Si (Fd-3m), in shear on (111) along [-1-12], other stresses relaxed; r2SCAN (remark: past the first instability in r2SCAN); volumetric strain at a shear strain of 24.5%: -1.4 %; volumetric strain at a shear strain of 26.2%: -1.7 %; volumetric strain at a shear strain of 28%: -2.1 %
cubic iridium (Fm-3m, no. 225), in tension along [110], other stresses relaxed; r2SCAN; ΔV/V0 at 1% tensile strain: 0.5 %; ΔV/V0 at 2.5% tensile strain: 1.3 %; ΔV/V0 at 5% tensile strain: 2.6 %; ΔV/V0 at 7.5% tensile strain: 3.6 %